DFT results

aminated monoclinic HfO2(001), with 3.8 bridging NH2 and 3.8 bridging OH per nm², then modified (added HCl: 1.9 per nm²), recoil ejection of Cl from the surface, kick along the outward normal to the Cl atom, which has 2 Cl-Hf bonds to the surface and lies 0.96 Å below the highest atom, 1.06 nm² cell at 0 K, one trajectory after a recoil of 6.975 eV / r2SCAN molecular dynamics / local magnetic moment in the atomic spheres of the Cl at 8.68 fs 0.00 μB / local magnetic moment in the atomic spheres of the Cl at 17.68 fs 0.00 μB / local magnetic moment in the atomic spheres of the Cl at 26.68 fs 0.00 μB / local magnetic moment in the atomic spheres of the Cl at 35.68 fs 0.00 μB / local magnetic moment in the atomic spheres of the Cl at 46.18 fs 0.00 μB / local magnetic moment in the atomic spheres of the Cl at 55.18 fs 0.00 μB
rutile TiO$_{2}$ with 1 Ti replaced by La and 1 by Sb in a supercell of 16 formula units, minimum-energy configuration among those examined, symmetry P1, at zero applied stress / r2SCAN+rVV10 (remark: not checked against measurements; the rutile cell is partly reconstructed; the rutile cell can't hold a distortion that may lower it) / average Ti bond length 1.950 Å / length of the shortest bond to any titanium atom 1.818 Å / Ti-site ECoN 5.7 / largest deviation of Ti from its ideal lattice site 0.19 Å / average Sb bond length 1.995 Å / length of the shortest bond to any antimony atom 1.984 Å